crystal, space group, system, theory, remark, result
a-GaZnO (Ga:Zn = 5:1), -, "O atom (neighbours Ga at 1.87 Å (which has 4 O), Ga at 1.89 Å (4 O), Ga at 1.91 Å (4 O)), defect-free, melt-quenched sample 6, broadened by 1 eV, energy scale aligned to the experimental peak of ZnO", LAK with a full core hole on r²SCAN geometries, not checked against measurements; a learned potential made the glass, peak cross-section of the O K-edge absorption (1st of 3 peaks) 1.41 Mb; peak cross-section of the O K-edge absorption (2nd of 3 peaks) 1.00 Mb; peak cross-section of the O K-edge absorption (3rd of 3 peaks) 0.47 Mb
"Ge(111), with one H on each top Ge atom", -, "etch step (*Ge)3GeH + N2O(g) → (*Ge)2GeH-O-*Ge + N2(g) (N2O inserting O into the Ge-Ge back bond), 1.25 nm² cell", transition-state theory on rev-vdW-DF2//r²SCAN+rVV10, r2SCAN+rVV10 missed its lab check on barriers; a lower path may exist, "log10 of the rate of crossing the barrier in s⁻¹ (from the gas at 1 Torr, per free site, 25 °C) -26.1; log10 of the rate of crossing the barrier in s⁻¹ (from the gas at 1 Torr, per free site, 250 °C) -13.3; log10 of the rate of crossing the barrier in s⁻¹ (from the gas at 1 Torr, per free site, 600 °C) -6.3; log10 of the rate constant of crossing the barrier in s⁻¹ (from the adsorbed state, 25 °C) -18.9"
monoclinic zirconia, P2₁/c, "Coᵢ migration, path: the lowest for long-range travel within one plane, charge +3", HSE06, a change of spin could lower the barrier; a rival form or path lies close; the supercell may bias an open shell's anisotropy; not checked against measurements, slope of the migration barrier with tensile biaxial strain in the (001) plane 1 meV/%; slope of the migration barrier with tensile strain under uniaxial stress along [100] -54 meV/%
hafnon (hafnium silicate), -, "Al–P complex (Al_Si–P_Si), charge +1, spin 1/2, about Cs symmetry, nucleus: P with 4 O at 1.54 Å, part of the defect, 5.23 Å from the atom with the most spin", PBEsol on HSE06 geometries, -, net spin on the atom (in its Voronoi cell) 0.000 electrons